First-principles data

* surface reaction (CH3)2NNH2(ads) → CH3N(CH2)NH2(ads) + H(ads) on Cp-covered Mo(110) (2.3 Cp nm⁻²), cell cross-section 1.75 nm^2: harmonic transition-state theory on RPBE//rev-vdW-DF2 (remark: any barrier to entering the layer is left out; may be too fast, as any rise to the separated fragments isn't counted) log₁₀ of the reaction probability per gas-surface collision at 300 °C, without blocking by the layer -14.9
* the reaction Al(CH3)2Cl* → Al(CH3)Cl* + CH3* on Al-terminated γ-TiAl(110) precovered with 6.6 I per nm², 1.37 nm² cell: harmonic transition-state theory on rev-vdW-DF2 (remark: this method missed its lab check on clean surfaces' barriers; the saddle has no imaginary mode on a rigid slab; the surface itself rearranges; the layer rearranges into a higher form than its reference, and a lower one may exist; may include a further rebuilding of the surface; may be too fast, as any rise to the separated fragments isn't counted) log₁₀ of the reaction probability per gas-surface collision at 300 °C, without blocking by the layer -17.4
* reaction Ir(acac)(CO)2* → Ir(acac)(CO)* + CO* on Ir(211) precovered with 1.6 acac per nm², 1.82 nm² cell, acac: acetylacetonate: harmonic transition-state theory on RPBE//rev-vdW-DF2 (remark: the layer has a lower arrangement that the search missed; the layer rearranges into a higher form than its reference, and a lower one may exist; the search may have missed a lower arrangement of the layer; may be too fast, as any rise to the separated fragments isn't counted) log₁₀ of the reaction probability per gas-surface collision at 300 °C, without blocking by the layer -1.4
* the reaction HCHO* → CH2* + O* on Ru(0001) precovered with 1.9 (Cp) per nm², 1.59 nm² cell: harmonic transition-state theory on optB88-vdW//rev-vdW-DF2 (remark: the same calculation in rev-vdW-DF2 missed its lab check on clean surfaces' barriers; any barrier to entering the layer is left out) log₁₀ of the reaction probability per gas-surface collision at 300 °C, without blocking by the layer -0.1
* SiF<sub>4</sub>* → SiF<sub>3</sub>* + F* on Si-terminated tetragonal WSi<sub>2</sub>(112) with 14.5 preadsorbed Si atoms/nm², surface cell area 1.24 nm²: harmonic transition-state theory on r2SCAN+rVV10//rev-vdW-DF2 (remark: the same calculation in rev-vdW-DF2 missed its lab check on clean surfaces' barriers; the barrier may be far too high, as the path may not begin at the reactant's lowest pose; the search may have missed a lower arrangement of the layer; DFT didn't follow the whole path) log10 of the reactive sticking coefficient at 300 °C -7.4
* the reaction Rh(cod)(Cp)* → Rh(cyclo[CH2CH2CHCHCH2CHCHCH])(Cp)* + H* on Rh(211) precovered with 7.9 NH per nm², 1.78 nm² cell, cod: 1,5-cyclooctadiene: harmonic transition-state theory on optB88-vdW//rev-vdW-DF2 (remark: the same calculation in rev-vdW-DF2 missed its lab check on clean surfaces' barriers; any barrier to entering the layer is left out; may be too fast, as any rise to the separated fragments isn't counted) log₁₀ of the reaction probability per gas-surface collision at 300 °C, without blocking by the layer -5.4
* decomposition of MoO<sub>2</sub>Br<sub>2</sub>* to MoO<sub>2</sub>Br* + Br* over silicon-terminated tetragonal MoSi<sub>2</sub>(112) with preadsorbed chlorine (8.1 atoms/nm²), surface cell area 1.24 nm²: harmonic transition-state theory on rev-vdW-DF2 (remark: this method missed its lab check on clean surfaces' barriers; the layer has a lower arrangement that the search missed; the barrier may be far too high, as the path may not begin at the reactant's lowest pose; the saddle has no imaginary mode on a rigid slab; the surface itself rearranges; the layer rearranges into a higher form than its reference, and a lower one may exist; may include a further rebuilding of the surface; may be too fast, as any rise to the separated fragments isn't counted) log₁₀ of the reaction probability per gas-surface collision at 300 °C, without blocking by the layer -13.1
* elementary step SiH<sub>3</sub>Cl* → SiH<sub>2</sub>Cl* + H* on the Si termination of TaSi<sub>2</sub>(10-12) at 7.9 nm⁻² Br precoverage, surface cell area 1.53 nm²: harmonic transition-state theory on rev-vdW-DF2 (remark: this method missed its lab check on clean surfaces' barriers; the layer has a lower arrangement that the search missed; the surface itself rearranges; may include a further rebuilding of the surface) log₁₀ of the reaction probability per gas-surface collision at 300 °C, without blocking by the layer -11.5